Simulation summary

According to hybrid DFT (HSE06), cryolite-type potassium hexafluoroyttrate in P2$_{1}$/c has a theoretical band gap of 8.7 eV.

At the r2SCANh level, Bi$_{8}$MnIr$_{7}$O$_{32}$ in P1 shows a theoretical band gap of 0.0 eV.

According to hybrid DFT (HSE06), BaMn$_{2}$O$_{4}$ in Pbcm has a theoretical band gap of 4.1 eV.

At the DD-r2SCANH with spin-orbit coupling level, wurtzite-stannite Cu2ZnGeS4 in Pmn21 shows a theoretical band gap of 1.8 eV. Experimentally, it has a band gap of 2.25 eV (wurtz-stannite, direct).

At the DFT (r2SCAN) level, MoRu$_{3}$P$_{2}$ in Pmn2$_{1}$ shows a theoretical band gap of 0.0 eV.

According to hybrid DFT (HSE06), Ga2Te3 in Imm2 has a theoretical band gap of 0.9 eV. Experiment gives Ga2Te3 (defect zincblende, F-43m) a band gap of 1.35 eV.

According to DFT (r2SCAN), ZnGaAlO4 in P4122 has a theoretical band gap of 4.0 eV.

At the HSE06+D3 level, SrTe$_{3}$O$_{8}$ in P4$_{2}$/m shows a theoretical band gap of 3.9 eV.